First-principles data

Sc2TiPt3 (Immm); AM05 (remark: doubtful: it includes the strain energy of another functional's geometry); energy of formation -1.1 eV/atom
TaRh (P4/mmm); r2SCAN+rVV10; energy of formation -0.5 eV/atom